Mg3TaPd4 (P4/mmm), (110) surface, 10.3 Å film / DFT-r2SCAN (remark: doubtful) / DOS near E_F (about ±0.2 eV) 0.448 states/eV per atom
Ti₄CoCu₃ (I4mm), (100) face, 4.3 Å thick film / DFT-HSE06 / DOS near E_F (about ±0.2 eV) 0.484 states/eV per atom
NiAs-type TiS, (11-20) face, 14.4 Å thick film / optB86b-vdW / DOS near E_F (about ±0.2 eV) 0.795 states/eV per atom
SrPt₂ZnGe (I-4m2), (100) face, 10.8 Å thick film / HISS / DOS near E_F (about ±0.2 eV) 0.351 states/eV per atom
Ti₃C₂O (C2/m), (010) face, 4.5 Å thick film / DFT-r2SCAN / DOS near E_F (about ±0.2 eV) 0.307 states/eV per atom
Ti₄RuFe₃ (P4/mmm), (110) face, 8.4 Å thick film / r2SCAN+rVV10 / DOS near E_F (about ±0.2 eV) 0.761 states/eV per atom
TiNi₅, (010) slab, around 10 angstroms thick, outermost nickel swapped out for palladium / DFT-PBEsol / DOS near E_F (about ±0.2 eV) 0.793 states/eV per atom
BaMgAu, (101) slab, ca. 12 Å thick, in the ordered crystal's own setting, outermost Au sites occupied by Ge / DFT-HSE06 / DOS near E_F (about ±0.2 eV) 0.552 states/eV per atom
Pt₄PdCu₄ (I4/mmm), (110) face, 11.3 Å thick film / TM / DOS near E_F (about ±0.2 eV) 0.883 states/eV per atom
NbIrIn (P-62m), (10-10) surface, 20.0 Å film / DFT-r2SCAN / DOS near E_F (about ±0.2 eV) 0.501 states/eV per atom
PtTe5 (Cmmm), (100) surface, 4.1 Å film / DFT-PBEsol (remark: doubtful) / DOS near E_F (about ±0.2 eV) 0.660 states/eV per atom
La₂Cu₂Ga (P4/mbm) / DFT-r2SCAN / DOS near E_F (about ±0.2 eV) 0.633 states/eV per atom
YTi₂Ir₂ (I4/mmm), (100) face, 4.2 Å thick film / DFT-HSE06 / DOS near E_F (about ±0.2 eV) 0.821 states/eV per atom
AuSn₃Sb (P2₁/c), (010) face, 4.5 Å thick film / DFT-HSE06 (remark: doubtful) / DOS near E_F (about ±0.2 eV) 0.248 states/eV per atom
YbAgBi (P6₃mc) / DFT-HSE06 / DOS near E_F (about ±0.2 eV) 0.038 states/eV per atom
MnSeTe (P3m1), sheet, 2 layers / SCAN+rVV10 / DOS near E_F (about ±0.2 eV) 0.399 states/eV per atom / degree of spin polarisation around E_F 80.64 % / largest on-site spin moment 3.626 Bohr magnetons
YNi₄Sb₂ (P4₂/mnm), (100) face, 11.1 Å thick film / optPBE-vdW (remark: doubtful: the cells may differ in a second way, such as a distortion that only some of them made, so their differences needn't come from the stated change) / DOS near E_F (about ±0.2 eV) 0.905 states/eV per atom
CaPtPdGa2 (P4/nmm), (100) surface, 4.1 Å film / DFT (LDA) / DOS near E_F (about ±0.2 eV) 0.467 states/eV per atom
YbNiC₂ (Amm2) / DFT (LDA) (remark: 4f moments left out) / DOS near E_F (about ±0.2 eV) 0.156 states/eV per atom / mean carrier speed at the Fermi energy 2.189 10⁵ m/s / largest on-site spin moment 0.000 Bohr magnetons
Nb₅Ru₃ (P4/mmm) / DFT-PBEsol / DOS near E_F (about ±0.2 eV) 1.156 states/eV per atom / single-crystal elastic constant C11 252.3 GPa / single-crystal elastic constant C12 267.4 GPa / single-crystal elastic constant C13 198.8 GPa / single-crystal elastic constant C33 299.9 GPa / single-crystal elastic constant C44 69.97 GPa
TiRh₆Al₅ (Cmmm), (010) face, 6.3 Å thick film / DFT (LDA) (remark: doubtful) / DOS near E_F (about ±0.2 eV) 0.697 states/eV per atom
AuAl₈ (I4/mmm) / DFT (LDA) / DOS near E_F (about ±0.2 eV) 0.337 states/eV per atom
HfMoN2 (Pnma), (100) surface, 8.1 Å film / DFT-HSE06 / DOS near E_F (about ±0.2 eV) 0.278 states/eV per atom
InNiSb (F-43m), (110) face, 8.7 Å thick film / DFT-PBEsol / DOS near E_F (about ±0.2 eV) 0.356 states/eV per atom
La₃SnSb₂ (Immm), (010) face, 9.7 Å thick film / DFT-r2SCAN / DOS near E_F (about ±0.2 eV) 0.613 states/eV per atom
LaRhSb2 (P4/nmm), (100) surface, 13.1 Å film / r2SCAN+D3(BJ) / DOS near E_F (about ±0.2 eV) 0.624 states/eV per atom
Ni5Ga4Al (P4/mmm), (110) surface, 8.2 Å film / DFT (LDA) (remark: doubtful) / DOS near E_F (about ±0.2 eV) 0.573 states/eV per atom
Sc₂InSe (R-3m) / DFT (LDA) / DOS near E_F (about ±0.2 eV) 0.581 states/eV per atom / mean carrier speed at the Fermi energy 3.674 10⁵ m/s
Tb2BiO2 (I4/mmm) / DFT-PBEsol / DOS near E_F (about ±0.2 eV) 3.074 states/eV per atom / degree of spin polarisation around E_F -96.11 % / largest on-site spin moment 5.787 Bohr magnetons
Nb₅Te₄ (I4/m), (101) face, 13.7 Å thick film / DFT-r2SCAN / DOS near E_F (about ±0.2 eV) 0.539 states/eV per atom
Rh₂CoSe₆ (C2/m), (110) face, 10.7 Å thick film / DFT-r2SCAN / DOS near E_F (about ±0.2 eV) 0.444 states/eV per atom
RuRh2 (I4/mmm) / DFT-HSE06 / DOS near E_F (about ±0.2 eV) 0.740 states/eV per atom / mean carrier speed at the Fermi energy 6.955 10⁵ m/s